Calculated properties

compound, case, method, remark, result
amorphous SiO2 film surface with an areal OH density of 4.1/nm², "reaction O-H* + MoO2Cl2 → O-MoO2Cl* + HCl at a full inhibitor layer of trimethoxy(phenyl)silane (bound by SiPh(OMe)3 + H* → SiC8H11O2* + CH4O; 2.1 per nm²), less one molecule per cell,, supercell area of 1.45 nm²", r2SCAN+rVV10, one patch of a glass that a learned potential made; the reference layer relaxed to a lower form; the slab has a lower form, atoms-in-molecules (AIM) charge of the reacting O atom at the transition state -1.42 e; atoms-in-molecules (AIM) charge of the reacting H atom at the transition state 0.49 e; atoms-in-molecules (AIM) charge of the reacting Mo atom at the transition state 2.61 e; atoms-in-molecules (AIM) charge of the reacting Cl atom at the transition state -0.55 e
amorphous Al2O3 with 7.2 OH per nm², "reaction O-H* + Si2H6 → O-SiH3* + SiH4, 1.11 nm² cell", r2SCAN+rVV10, one patch of a glass that a learned potential made; other bonds change too; the slab has a lower form, atoms-in-molecules (AIM) charge of the reacting O atom at the transition state -1.55 e; atoms-in-molecules (AIM) charge of the reacting H atom at the transition state 0.54 e
bare Mo(110), "reaction MoOF4 → MoF4* + O* at a full inhibitor layer of butanethiol (bound by BuSH → C4H9S* + ½ H2; 5.9 per nm²), less one molecule per cell,, 1.54 nm² cell", r2SCAN+rVV10, "the inhibitors move aside, over an unknown barrier", atoms-in-molecules (AIM) charge of the reacting O atom at the transition state -1.13 e
amorphous HfO2 film surface with an areal OH density of 6.7/nm², "reaction O-[C6H11]* + Ru(EtCp)2 → O-Ru(EtCp)* + [C6H11]EtCp (Ru(EtCp)2 = bis(ethylcyclopentadienyl)ruthenium) at a full inhibitor layer of 3-hexyne (bound by hexyne + H* → C6H11*; 2.5 per nm²), supercell area of 1.19 nm²", r2SCAN+rVV10, an unconfirmed saddle; one patch of a glass that a learned potential made, atoms-in-molecules (AIM) charge of the reacting O atom at the transition state -1.18 e; atoms-in-molecules (AIM) charge of the reacting Ru atom at the transition state 0.79 e
amorphous TiO2 with 4.1 OH per nm², "reaction MoCl5 → MoCl4* + Cl* at a full inhibitor layer of aniline (bound by aniline + OH* → C6H6N* + H2O; 2.7 per nm²), less one molecule per cell,, 1.46 nm² cell", r2SCAN+rVV10, one patch of a glass that a learned potential made, atoms-in-molecules (AIM) charge of the reacting O atom at the transition state -1.16 e; atoms-in-molecules (AIM) charge of the reacting Ti atom at the transition state 2.26 e; atoms-in-molecules (AIM) charge of the reacting Mo atom at the transition state 2.07 e; atoms-in-molecules (AIM) charge of the reacting Cl atom at the transition state -0.53 e
"Cu2O(100) model of the Cu native oxide, with 5.6 bridging OH sites per nm²", "reaction O-[C6H11]* + HfCl4 → O-HfCl3* + [C6H11]Cl at a full inhibitor layer of 3-hexyne (bound by hexyne + H* → C6H11*; 2.8 per nm²), less one molecule per cell,, supercell area of 1.43 nm²", r2SCAN+rVV10, "a surface atom is drawn up, over an unknown barrier; an unconfirmed saddle; other bonds change too", atoms-in-molecules (AIM) charge of the reacting O atom at the transition state -1.12 e; atoms-in-molecules (AIM) charge of the reacting C atom at the transition state 0.18 e; atoms-in-molecules (AIM) charge of the reacting Hf atom at the transition state 2.41 e; atoms-in-molecules (AIM) charge of the reacting Cl atom at the transition state -0.17 e
"native cobalt oxide, modelled as wurtzite CoO(0001) with 5.7 bridging OH/nm²", "reaction [C2H3O2]* + Ru(tmm)(CO)3 → [C2H3O2]Ru(tmm)(CO)2* + CO (Ru(tmm)(CO)3 = tricarbonyl(trimethylenemethane)ruthenium) at a full inhibitor layer of acetic acid (bound by AcOH + OH* → C2H3O2* + H2O; 5.7 per nm²), supercell area of 1.40 nm²", r2SCAN+rVV10, an unconfirmed saddle, atoms-in-molecules (AIM) charge of the reacting O atom at the transition state -1.23 e; atoms-in-molecules (AIM) charge of the reacting Ru atom at the transition state 0.88 e; atoms-in-molecules (AIM) charge of the reacting C atom at the transition state 1.17 e
clean TiN(100) surface, "reaction [C4H7O]* + Ru(tmm)(CO)3 → [C4H7O]Ru(tmm)(CO)2* + CO (Ru(tmm)(CO)3 = tricarbonyl(trimethylenemethane)ruthenium) at a full inhibitor layer of butanal (bound by butanal → C4H7O* + ½ H2; 5.6 per nm²), supercell area of 1.78 nm²", r2SCAN+rVV10, an unconfirmed saddle, atoms-in-molecules (AIM) charge of the reacting O atom at the transition state -1.21 e; atoms-in-molecules (AIM) charge of the reacting Ru atom at the transition state 0.91 e; atoms-in-molecules (AIM) charge of the reacting C atom at the transition state 1.16 e
"O-precovered Ru(0001) (θ = 0.25 ML, hcp hollows, 2×2 structure)", "reaction RuO4 → RuO3* + O*, supercell area of 1.01 nm²", r2SCAN+rVV10, -, atoms-in-molecules (AIM) charge of the reacting O atom at the transition state -0.90 e
amorphous MoO3 with 4.1 OH per nm² (a model of molybdenum's native oxide), "reaction SiMe3(NMe2) → SiMe3* + NMe2* (SiMe3(NMe2) = (dimethylamino)trimethylsilane), 1.46 nm² cell", r2SCAN+rVV10, one patch of a glass that a learned potential made, atoms-in-molecules (AIM) charge of the reacting O atom at the transition state -1.12 e; atoms-in-molecules (AIM) charge of the reacting Mo atom at the transition state 2.72 e; atoms-in-molecules (AIM) charge of the reacting Si atom at the transition state 2.99 e; atoms-in-molecules (AIM) charge of the reacting N atom at the transition state -1.23 e
hydroxylated β-Ga2O3(010) with 5.8 terminal and 5.8 bridging OH/nm², "reaction O-H* + Sn(tBu)(NMe2)3 → O-Sn(tBu)(NMe2)2* + HNMe2 (first ligand exchange), surface supercell of 1.37 nm²", r2SCAN+rVV10, other bonds change too, Bader partial charge of the reacting oxygen atom at the transition state -1.28 e; Bader partial charge of the reacting hydrogen atom at the transition state 0.58 e; Bader partial charge of the reacting tin atom at the transition state 1.89 e; Bader partial charge of the reacting nitrogen atom at the transition state -1.22 e
"W(110), with half a layer of O in threefold hollows (2×1)", "etch step *W + *OH + HCl(g) → *W-Cl + H2O(g) (HCl turning OH into H2O; once the site has reacted with 1 HCl), cell area 1.13 nm²", r2SCAN+rVV10, -, atomic charge of the reacting O atom at the transition state from Bader analysis -1.21 e; atomic charge of the reacting Cl atom at the transition state from Bader analysis -0.41 e; atomic charge of the reacting H atom at the transition state from Bader analysis 0.41 e
bare Cu(111) surface, "reaction [C5H7O2]* + Ru(dmbd)(CO)3 → [C5H7O2]Ru(dmbd)(CO)2* + CO (Ru(dmbd)(CO)3 = tricarbonyl(2,3-dimethylbutadiene)ruthenium) at a full inhibitor layer of acetylacetone (enol) (bound by Hacac → C5H7O2* + ½ H2; 2.7 per nm²), supercell area of 1.48 nm²", r2SCAN+rVV10, -, atoms-in-molecules (AIM) charge of the reacting O atom at the transition state -1.21 e; atoms-in-molecules (AIM) charge of the reacting Ru atom at the transition state 0.88 e; atoms-in-molecules (AIM) charge of the reacting C atom at the transition state 1.14 e
OH-covered a-InGaZnO4 with 6.9 OH nm⁻², "reaction O-H* + MoO2Cl2 → O-MoO2Cl* + HCl (first ligand exchange), surface supercell of 1.16 nm²", r2SCAN+rVV10, one patch of a glass that a learned potential made, Bader partial charge of the reacting oxygen atom at the transition state -1.18 e; Bader partial charge of the reacting hydrogen atom at the transition state 0.49 e; Bader partial charge of the reacting molybdenum atom at the transition state 2.63 e; Bader partial charge of the reacting chlorine atom at the transition state -0.56 e
Pt(111) whose terrace holds 0.9 O atoms per nm², "etch step *Pt + *O → PtO(g) (the Pt is an adatom, and takes O from the terrace), cell area 1.07 nm²", r2SCAN+rVV10, its electronic state is in doubt, atomic charge of the reacting O atom at the transition state from Bader analysis -0.74 e